Calculated properties

At the HSE06 level, Au on Ga's site in zinc-blende GaP (F-43m) (charge +1, spin 3/2, about Td symmetry, nucleus: P with 4 Ga at 2.36 to 2.37 Å, 5.95 Å from the atom with the most spin, mean of 12 alike) (remark: the ground state is unsure; the isotropic part lacks core polarization) shows a ³¹P principal hyperfine coupling constant (smallest in magnitude) of 4.92 MHz, a ³¹P A-tensor principal component of second-largest magnitude of 5.00 MHz and a largest-magnitude principal value of the ³¹P hyperfine tensor of 21.3 MHz.

At the RPBE level, a single Cu adatom on two layers of pseudomorphic Ni on Ru(0001) (remark: not checked against measurements; the adatom is metastable, as it's lower once it enters or rearranges the surface; it's partly embedded in the top layer; the added element's arrangement is assumed) shows a ΔE<sub>hop</sub>, easy direction of 0.090 eV and an exchange diffusion barrier with a surface atom of 0.248 eV.

At the binary-encounter-Bethe (BEB) theory on G0W0 levels//ωB97X-D3(BJ) level, gaseous FeCl(CO) (name: carbonylchloroiron) (remark: not checked against measurements) shows a total ionisation cross section σ<sub>ion</sub> for 10 eV electrons of 0.104 Å², a total ionisation cross section σ<sub>ion</sub> for 12 eV electrons of 0.557 Å², a total ionisation cross section σ<sub>ion</sub> for 15 eV electrons of 1.71 Å², a total ionisation cross section σ<sub>ion</sub> for 20 eV electrons of 3.58 Å², a total ionisation cross section σ<sub>ion</sub> for 30 eV electrons of 6.51 Å² and a total ionisation cross section σ<sub>ion</sub> for 50 eV electrons of 9.17 Å².

According to r²SCAN+rVV10//rev-vdW-DF2, Si<sub>3</sub>H<sub>8</sub> on Si-terminated CoSi<sub>2</sub>(111) with 9.0 Cl atoms per nm² preadsorbed (supercell area of 1.12 nm²) (remark: the same calculation in rev-vdW-DF2 missed its lab check on clean surfaces; the surface itself rearranges; may include a further rebuilding of the surface) has a chemisorption or physisorption energy (negative if bound) of -0.36 eV and a change in E<sub>ads</sub> with respect to the pristine surface (positive = less strongly bound) of 0.13 eV.

According to ωB97X-D3(BJ), the transition state of the gas-phase ligand exchange Ti(N(CH3)2)4 + SiH2Cl2 → TiH(N(CH3)2)3 + SiHCl2N(CH3)2 (reaction step 1 of 2 on the singlet potential energy surface) has a separation of the silicon and nitrogen atoms between which the reaction forms a bond of 1.87 Å and a Mayer bond order of the Si–N bond formed in the reaction of 0.74.

At the HSE06 ΔSCF on r²SCAN+rVV10 geometries level, a C atom (in C6H15InN; bonded to 2 H, C and In) of the adsorbed product of the step O-H* + InMe2(dmp) → O-InMe(dmp)* + CH4 (dmp = 3-dimethylaminopropyl) on (0001) face of wurtzite-structure ZnO after hydroxylation, carrying 5.6 OH bridges per nm² (θ = 0.92 nm⁻²) (remark: its lab check passed, but had no case like this; the slab has an unscreened polarization field; the slab's own field lowers the top's lines by roughly 0.2 eV against the substrate's; the product may have lower forms) shows a C 1s binding energy (referenced to the vacuum level of the adsorbate-free surface, calibrated to one measured line) of 287.25 eV.

At the PBEsol ΔSCF on r²SCAN+rVV10 geometries level, a surface N atom (bonded to H and 3 Ga; level with the adsorbate-free surface's top heavy atom) beside reacted HCl (split into Cl (on Ga) and H (on N)) on pristine GaN (10-10) facet (θ = 1.01 nm⁻²) (remark: its lab check passed, but had no case like this; other products may be lower) shows a N 1s binding energy (referenced to the vacuum level of the adsorbate-free surface, calibrated to one measured line) of 402.86 eV and a nitrogen 1s core-electron binding energy shift (ΔCEBE) from the same level in the substrate of 0.78 eV.

At the r²SCAN+rVV10//rev-vdW-DF2 level, HCl* → Cl* + H* on Ni(111) (remark: the same calculation in rev-vdW-DF2 missed its lab check; the path may rise further; only an estimate, as no saddle converged) shows a transition-state energy relative to the adsorbed reactant of 0.11 eV and an apparent activation energy relative to the gas-phase reactant of -0.22 eV.

At the r²SCAN on HSE06 geometries level, Ni on Al's site in alpha-Al2O3 (R-3c) (charge -2, spin 1/2, about C1 symmetry, nucleus: Al with 6 O at 1.81 to 2.07 Å, 2.76 Å from the atom with the most spin) shows a Voronoi spin population of the atom of 0.000 electrons.

At the r²SCAN ΔSCF level, the vacancy-Mg pair (V<sub>Al</sub>–Mg<sub>Al</sub>) in rhombohedral perovskite lanthanum aluminium oxide (charge -2, atom: O with 1 O at 1.49 Å and 3 La at 2.32 to 3.21 Å, 1.6 Å from the defect) (remark: such values missed their lab check) shows a ΔE<sub>B</sub>(O 1s) relative to the perfect crystal of 1.55 eV, an initial-state component of the oxygen 1s XPS chemical shift, referenced to the defect-free host of 1.80 eV and a core-hole screening component of the oxygen 1s XPS chemical shift vs. the defect-free crystal of -0.25 eV.

At the PW6B95-D3(BJ)//ωB97X-D3(BJ) level, the protolysis of Sn(N(CH<sub>3</sub>)<sub>2</sub>)4 by N<sub>2</sub>H<sub>4</sub> in the gas phase, giving Sn(N(CH<sub>3</sub>)<sub>2</sub>)3(NH<sub>2</sub>NH) and HN(CH<sub>3</sub>)<sub>2</sub> (remark: the same calculation in ωB97M-V missed its lab check on activation energies) shows an enthalpy barrier at 298 K with respect to the free reactants on the singlet potential energy surface of 32.9 kJ mol⁻¹.

At the PBEsol on r²SCAN geometries level, one impact of a neutral 25 eV Ar atom on initially bare W(110), after adding 14.2 F per nm² (incident along the normal, aimed at a point 0.1 Å from the highest W atom, on a line that passes 1.27 Å from F 1.6 Å above the top and 1.48 Å from F 1.6 Å above the top, slab at 0 K, at the moment of the greatest force on the projectile) (remark: not checked against measurements; one trajectory, not a mean) shows a potential energy referenced to the undisturbed surface and a distant projectile of 13.39 eV.

At the RPBE ΔSCF on r²SCAN+rVV10 geometries level, a Ga atom (in C2H5Ga; bonded to C, and to 3 Pd of the surface) of reacted GaEt3 (split into C2H5Ga (on Pd) and 2 × C2H5 (on Pd)) on bare (111)-oriented palladium surface (θ = 0.95 nm⁻²) (remark: not checked against measurements; other products may be lower) shows a ΔBE(Ga 2p3/2) + Φ(adsorbate-free surface), relative to Ga coordinated to 3 C in gaseous GaEt3 of -1.32 eV.

At the RPBE//rev-vdW-DF2 level, the reaction Mo(CH2CHCH2)Cp(CO)2* → MoCp(CO)2* + CH2CHCH2* on Mo(110) precovered with 9.1 CO per nm² (1.75 nm² cell) (remark: the barrier may be far too high, as the path may not begin at the reactant's lowest pose; the clean surface's value is doubtful) shows a difference in gas-referenced transition-state energy between the covered and clean surfaces (covered − clean) of 4.51 eV.

At the r2SCAN level, an O atom (of a hydroxyl; neighbours Zn at 2.05 Å (which has 5 O), In at 2.15 Å (5 O), In at 2.21 Å (5 O); H at 0.995 Å; 0.99 Å from the defect) at interstitial H (charge -1; as a hydroxyl; nearest metals In at 2.5 Å, In at 2.5 Å, Zn at 2.5 Å, In at 2.6 Å and In at 2.7 Å) in amorphous In-Ga-Zn-O (In:Ga:Zn = 5:1:3) (remark: such values missed their lab check; a learned potential made the glass; it may ionize in a larger cell; metals trap two of the electrons, and in HSE06 such forms are almost never as stable as charge +1; includes a lasting rearrangement of the glass) shows an electric quadrupole coupling constant C_Q of the O-17 nucleus of -5.06 MHz and an EFG tensor asymmetry of 0.45.

At the r²SCAN on HSE06 geometries level, Nb on Si's site in β-Si3N4 (P63/m) (charge -1, spin 1, about Cs symmetry, nucleus: N with 2 Si at 1.69 Å and 1 Nb at 2.13 Å, 2.13 Å from the atom with the most spin) (remark: in a test radical the isotropic part was over 25% off the all-electron value) shows a ¹⁴N isotropic hyperfine coupling constant of -1.71 MHz and a ¹⁴N dipolar HFCC A<sub>dip</sub> (A∥ = A<sub>iso</sub> + 2A_dip) of -0.29 MHz.

At the r²SCAN on HSE06 geometries level, the N-Mg pair (N<sub>B</sub>–Mg<sub>B</sub>) in h-boron nitride (at the measured lattice, charge 0, spin 1/2, about C1 symmetry, nucleus: N with 1 N at 1.39 Å and 2 B at 1.45 to 1.47 Å, 1.39 Å from the atom with the most spin) (remark: in a test radical the isotropic part was over 25% off the all-electron value) shows a ¹⁴N isotropic hyperfine coupling constant of 4.57 MHz and a ¹⁴N dipolar HFCC A<sub>dip</sub> (A∥ = A<sub>iso</sub> + 2A_dip) of 4.19 MHz.

At the r2SCAN level, the N-H pair (N<sub>i</sub>–H<sub>i</sub>) in wurtzite aluminium nitride (charge +1, C1 symmetry, local vibrational mode: the highest of 4, mainly a stretch of N-H) shows a harmonic wavenumber of 3171 cm-1, a harmonic frequency with the defect's H replaced by D of 2312 cm-1 and a harmonic frequency ω with nitrogen-15 substituted for the defect's nitrogen-14 atom of 3164 cm-1.

At the rev-vdW-DF2 level, free-standing puckered GeSe ML with S at one Se site (remark: a lower bound, as the guest's own compounds aren't counted; not checked against measurements) shows a neutral defect formation energy under Ge-rich conditions, with μ_S referenced to α-S of -0.44 eV and a neutral defect formation energy under Se-rich conditions, with μ_S referenced to α-S of -0.15 eV.

At the r²SCAN on HSE06 geometries level, a substitutional Co impurity at the Zr site in m-zirconium(IV) oxide (charge +2, spin 5/2, about C1 symmetry, nucleus: O with 1 Co at 2.18 Å and 2 Zr at 2.25 to 2.30 Å, 2.18 Å from the atom with the most spin) (remark: a lower, rearranged state exists; the ground state is unsure) shows a ¹⁷O C<sub>Q</sub> of -12.9 MHz and a Voronoi spin population of the atom of 0.938 electrons.

At the HISS + transition-state theory with r²SCAN prefactors level, H interstitial in amorphous In-Sn-Zn-O (In:Sn:Zn = 1:1:1) (sample average) (remark: a learned potential made the glass; the activation energy is too high, to judge by measurements on In-Ga-Zn oxides) shows a log₁₀ D<sub>q</sub> (cm² s⁻¹), q = +1, at 100 °C of -21.5, a log₁₀ D<sub>q</sub> (cm² s⁻¹), q = +1, at 200 °C of -17.2, a log₁₀ D<sub>q</sub> (cm² s⁻¹), q = +1, at 300 °C of -14.4 and a log₁₀ D<sub>q</sub> (cm² s⁻¹), q = +1, at 400 °C of -12.4.

According to r²SCAN ΔSCF on r²SCAN+rVV10 geometries, a C atom (in a molecule with no bond to the surface; bonded to 3 H and C; one of 3 alike) of intact adsorbed tBuOH on hydroxylated α-cristobalite SiO<sub>2</sub>(101) (single silanols, 4.9 OH/nm²) (θ = 0.61 nm⁻²) (remark: its lab check passed, but had no case like this) has a C 1s binding energy (referenced to the vacuum level of the adsorbate-free surface, calibrated to one measured line) of 290.62 eV.

According to r²SCAN on r²SCAN+rVV10 geometries, an F atom (bonded to B; one of 2 alike) of intact adsorbed BF3 on clean anatase TiO<sub>2</sub>(101) surface (θ = 0.86 nm⁻²) has a Bader effective charge of fluorine in the ground state of -0.83 e, a F Bader charge (core-hole state, incl. hole charge) of 0.01 e and an adsorbate Bader electron gain in the core-hole state (overstates charge transfer) of 0.13.

At the r2SCAN level, K_Ta in a-Ta<sub>4</sub>N (averaged over sites) (remark: a learned potential made the glass) shows a Bader charge of K of 0.48 e, a K Bader volume of 13.8 Å3, a K magnetic moment of 0 μB and a distance from K to its nearest neighbor of 2.46 Å.